Calculated properties

Crystal; System; Method; Remark; Result
wurtzite ZnO with 4.17% of the anions replaced by Se; Zn₄₈O₄₆Se₂ cell at zero stress, most favorable ferroelectric switching path found without constraints in 48 formula units; HSE06 on r2SCAN+rVV10 geometries; -; calculated band gap (at the transition state) 2.3 eV
layered hexagonal phase of AlN containing calcium at 8.33% and zirconium at 8.33% of the cation sites, constrained to stay flat; lattice-matched in plane to wurtzite (0001), biaxially strained by 0%, one SQS supercell (Al₄₀Ca₄Zr₄N₄₈); PBEsol; the same calculation in HSE06 missed its lab check; calculated band gap (counting any defect levels) 1.5 eV
2D heterojunction of monolayer ZrSe₂ and polar α-In₂Se₃-structured monolayer Al₂Se₃; 1×1 ZrSe₂ overlayer on the sixfold side of a 1×1 polar layer strained to match it, polarization directed away from the overlayer; rev-vdW-DF2 with spin-orbit coupling; not checked against measurements; calculated band gap 0.2 eV
ZrO₂ in the tetragonal P42/nmc phase with 12.5% scandium and 6.25% tungsten substitution on the cation sublattice; 0 GPa, Zr₂₆Sc₄W₂O₆₄ quasirandom supercell, single configuration; HSE06 on r2SCAN+rVV10 geometries; not checked against measurements; calculated band gap (counting any defect levels) 4.4 eV